Calculated properties

formula, system, theory, remark, smallest-magnitude principal value of the ⁷³Ge hyperfine tensor [MHz], germanium-73 hyperfine tensor eigenvalue with the middle absolute value [MHz], principal ⁷³Ge HFCC of greatest magnitude [MHz]
alpha-Ge, "Mn in an interstitial position (Mnᵢ), at the measured lattice, charge +2, spin 5/2, about Td symmetry, nucleus: Ge with 4 Ge at 2.44 to 2.45 Å, 4.71 Å from the atom with the most spin, mean of 12 alike", HSE06, the isotropic part lacks core polarization, -0.56, -0.57, -0.78
zinc-blende SiGe, "P dopant on a Ge site adjacent to a P dopant on a Si site (PGe–PSi), an ordered alloy, charge +1, spin 1/2, about C3v symmetry, nucleus: Ge with 1 P at 2.38 Å and 3 Si at 2.39 to 2.41 Å, 2.38 Å from the atom with the most spin, mean of 3 alike", HSE06, the isotropic part lacks core polarization, -0.31, 1.84, 2.22